Within r2SCAN+rVV10//rev-vdW-DF2, the reaction BHCl* → BCl* + H* on Co(0001) (remark: not checked against measurements) is found to have a reaction energy relative to isolated adsorbed species, without coadsorbate interactions of -0.21 eV.